DFT results

With HSE06, we obtain for the (10-10) surface of Hf6ZnSn2 (P-62m) (13.2 Å film) (remark: doubtful: it includes the strain energy of another functional's geometry) a specific surface energy of 2.0 J/m2.

With r2SCAN, we obtain for a Zn_Hg center in ordered Cd0.75Hg0.25S (P-43m) (1-in-4 replacement) (remark: doubtful) a ΔE_sub of -1.5 eV.

With r2SCAN-L, we obtain for PdRhSe3 (R-3) an electronic DOS in a window of about ±0.4 eV centered on the Fermi energy of 0.556 states/eV per atom.

With SevenNet-l3i5 (machine-learned potential), we obtain for MgPtIn (F-43m) an aggregate compressional wave velocity VP of 3.375 km s⁻¹, a polycrystalline transverse sound velocity of 1.247 km s⁻¹ and a Debye temperature (elastic) of 151.2 K.

With PET-MAD-S 1.6 (machine-learned potential), we obtain for SrNiS3 (P63/mmc) (remark: doubtful: the cell is unstable against strain in DFT) a single-crystal elastic constant C11 of 89.25 GPa, a single-crystal elastic constant C12 of 46.12 GPa, a single-crystal elastic constant C13 of 21.58 GPa, a single-crystal elastic constant C33 of 99.55 GPa and a single-crystal elastic constant C44 of -15.02 GPa.

With HSE06+D3(BJ), we obtain for ordered Hf0.75Ti0.25Se1.25Te0.75 (P3m1) a ΔEf of -1.3 eV per atom.

With rVV10, we obtain for Br substituting for S (site 4 of 4) in Ta2WMoS8 (Imm2) (1 in 16) an electronic DOS in a window of about ±0.4 eV centered on the Fermi energy of 0.445 states/eV per atom.

With r2SCAN+rVV10, we obtain for a Ru_Co center (site 2 of 2) in CaCo2P2 (P3221) (1-in-12 replacement) a ΔE_sub of 0.1 eV.

Calculations on an In_Al center (8-fold site) in RuRh2Al3 (P4/mmm) (1-in-12 replacement) with HSE06 yield an electronic DOS in a window of about ±0.4 eV centered on the Fermi energy of 0.190 states/eV per atom.

Calculations on a neutral As_Ga center in ordered Ga0.5Al0.5As (Cm) (40-atom simulation cell, with respect to the elemental phases) with LDA (remark: doubtful: it includes the strain energy of another functional's geometry) yield an E_f of 0.3 eV.

With PBEsol, we obtain for beta-SrCN2(10-10) surface (R-3m) (6.8 Å thick) a specific surface energy of 0.9 J/m2.

With Stillinger-Weber (force field), we obtain for ordered Hg0.2Zn0.8S0.6Te0.4 (R3m) (remark: without LO-TO splitting) a highest Γ-point phonon frequency of 418 cm⁻¹.